DFT results

At the DD-r2SCANH level, Ga<sub>2</sub>Cu<sub>2</sub>SeTe<sub>3</sub> in No. 5 ((001) plane strained biaxially by -3.6%) shows a calculated minimum direct band gap of 1.279 eV.

According to MACE-MPA-0 (machine-learned potential), RuCu2Ag in P3m1 has a Hill shear modulus of 51.44 GPa, an aggregate Young's modulus Y (VRH) of 137.8 GPa, a C<sub>11</sub> of 235.7 GPa, a C<sub>12</sub> of 135.6 GPa, a C<sub>13</sub> of 82.82 GPa and a C<sub>33</sub> of 221.3 GPa.